compound & space group & system & method & net magnetic moment μ [μ_B/atom] & expt. \\
\hline
Fe2BiSbO8 & Immm & +0.8% uniaxial strain along [100] & TASK & 0.00 & - \\
Sr$_{2}$Fe$_{3}$O$_{5}$ & Cmmm, orthorhombic & - & DFT (PBEsol) & 0.85 & - \\
Na$_{2}$MnSnI$_{6}$ & R3, rhombohedral & - & DFT (r2SCAN) & 0.50 & - \\
gupeiite (Fe$_{3}$Si) & - & -0.8% uniaxial strain along [001] & HISS & 2.09 & unstrained Fe3Si (DO3, Fm-3m): saturation moment per atom = 1.2 μB (extrapolated to 0 K) \\